First-principles data

At the PBEsol level, the (010) surface of GdNbO4 (P2/c) (10.9 Å film) shows a highest spin moment of any atom of 6.868 Bohr magnetons. At the PBEsol level, Ag4CuNiAl2Te8 (C2, monoclinic) shows a ρ_calc of 6.019 g/cm³, an average distance from each atom to its closest neighbor of 2.555 angstrom, a lattice constant a of 8.634 angstrom, a lattice parameter b of 12.03 angstrom, a c-axis lattice parameter of 8.648 angstrom and a lattice parameter β (conventional cell) of 90.16 deg. According to PBEsol, Cd substituting for Zn in Y4PtZn2Al (R-3m) (1 in 8) has a density of states within about 0.4 eV of the Fermi energy of 0.592 states/eV per atom. According to r²SCAN+rVV10, a neutral Se-on-S antisite (site 2 of 3) in In8Te2Se3S3 (Pm) (32-atom cell) has a calculated largest gap near EF of 0.922 eV and a calculated HOMO-LUMO gap of 0.922 eV. At the r2SCAN level, a (010)-oriented surface of In2GaP2Sb (Imm2, orthorhombic) (18.8 Å thick layer) shows a surface energy of 0.72 J m⁻². At the PBEsol level, the (110) surface of ScZrRuCo (P4mm) (4.5 Å film) shows a net spin moment of 0.00 μB/atom. At the r2SCAN level, a (010)-oriented slab of La5RuSn2 (film thickness ~12 Å, plane indexed on the ordered lattice, Y replacing the outermost La atoms) shows a density of states within about 0.2 eV of the Fermi energy of 0.935 states/eV per atom. At the HSEsol level, a (001)-oriented surface of NbVSi (Pnma, orthorhombic) (7.9 Å thick layer) shows a WF of 4.24 eV. According to HSE06, the (11-20) surface of Ag3Cu2Al3 (R3m) (4.2 Å film) has a calculated bandgap of 0.00 eV. According to r2SCAN, a V_N^× center in PdNi3N (C2/m, monoclinic) (supercell of 30 atoms) has a mean outward NN displacement Δr around the defect of -0.062 angstrom and a largest displacement of a host atom of 0.114 angstrom. At the HISS level, ordered SnTe0.25Se0.75 (Pm-3m, cubic) shows an average volume per atom of 28.3 Å^3/atom. At the N12-SX level, a (010)-oriented surface of MgAg2SiSSe3 (Cm, monoclinic) (16.2 Å thick layer) shows a calculated minimum direct energy gap of 2.366 eV. According to r2SCAN, a Cu_Ge center in orthorhombic perovskite zinc metagermanate (site fraction 1/8) has a lattice constant a of 5.064 angstrom, a lattice parameter b of 7.350 angstrom, a c-axis lattice parameter of 4.992 angstrom, an average distance from the dopant site to its 6 nearest neighbors of 1.953 angstrom and a change in average atomic volume of 0.311 %. According to BLYP, TaTi2O6 (P4_2/mnm, tetragonal) has a density of states within about 0.4 eV of the Fermi energy of 0.440 states/eV per atom, a spin polarisation in the vicinity of the Fermi level of 47.48 % and a highest spin moment of any atom of 0.411 Bohr magnetons. According to r2SCAN, Cl substituting for P in Pd5ZnP (P4/mmm) (1 in 4) has a lattice constant a of 3.916 angstrom, a c-axis lattice parameter of 6.813 angstrom, an average distance from the dopant site to its 8 nearest neighbors of 2.500 angstrom and a change in average atomic volume of 1.393 %. At the HISS level, TaMo3Si2Ge6 (Pm) shows a density of states within about 0.4 eV of the Fermi energy of 0.156 states/eV per atom.